Calculations on the tin-carbon pair (Sn_In–C_O) in bixbyite In2O3 (charge 0, spin 1/2, on the In site with 6 O at a mean 2.18 Å, about C1 symmetry, nucleus: In with 5 O at 2.14 to 2.43 Å and 1 C at 2.18 Å, 2.18 Å from the atom with the most spin) with DD-PBE0 on HSE06 geometries (remark: the isotropic part lacks core polarization) yield an isotropic ¹¹⁵In hyperfine coupling a of -225 MHz and an axial ¹¹⁵In hyperfine coupling b (A∥ = a + 2b) of 4.40 MHz.